Computed values

formula & system & functional & remark & net Ni growth per cycle (100 °C) [atoms/nm²] & net Ni growth per cycle (200 °C) [atoms/nm²] \\
\hline
thermal ALD of Ni on Ni(111) from Ni(CH2CHCH2)Cp, then O3, then H2 & doses: 10 Pa for 2 s then 100 Pa for 10 s then 100 Pa for 10 s, with 5 s purges & a mean-field microkinetic model on optB88-vdW//rev-vdW-DF2 (worse than guessing on published processes) & this model missed its lab check; the model has no sink for the precursor's carbon, so any that stays limits growth; self-limited growth, with solid C favoured & 1.1 & 1.6 \\